Calculations on cubic pyrochlore Ca2Os2O7 with r²SCAN yield a total magnetic moment per atom of 0.0 Bohr magnetons per atom. Calculations on KCuNiF6 (P4/nmm) with r²SCAN+U yield a total magnetic moment per atom of 0.0 Bohr magnetons per atom. Calculations on SrCaSc2O5 (P21/c) with r²SCAN yield a total magnetic moment per atom of 0.0 Bohr magnetons per atom. Calculations on MgNb2RuSe6 (P2/m) with r²SCAN+rVV10 (remark: the magnetic order is undecided) yield a total magnetic moment per atom of 0.0 Bohr magnetons per atom. Calculations on AgPtAuO2 (P2/m) with r²SCAN (remark: the magnetic order is undecided) yield a total magnetic moment per atom of 0.0 Bohr magnetons per atom. With r²SCAN+rVV10, we obtain for Y4As2Se3 (Cc) a total magnetic moment per atom of 0.0 Bohr magnetons per atom. With r²SCAN, we obtain for Ti5MnSb3 (P63/mcm) a total magnetic moment per atom of 0.1 Bohr magnetons per atom. Calculations on CuMn4GaSe8 (F-43m) with r²SCAN yield a total magnetic moment per atom of 1.1 Bohr magnetons per atom.